Simulation summary

Q: What does r2SCAN+rVV10 give for a Mo atom (bonded to 5 Cl, and to 3 Cu of the surface) of intact adsorbed MoCl5 on bare Cu(111) (coverage 1.14 per nm²)?
A: The shortest Mo-Cl bond distance is 2.30 Å, the longest Mo-Cl bond distance is 2.53 Å, the shortest Mo(adsorbate)–Cu(surface) bond length is 2.61 Å, the longest Mo–Cu bond length to the surface is 2.97 Å and the height relative to the topmost heavy atom of the surface before adsorption is 2.3 Å.